* AlLaZn (C2/m), (110) facet, d_slab = 7.9 Å: HSE06 work function φ 3.15 eV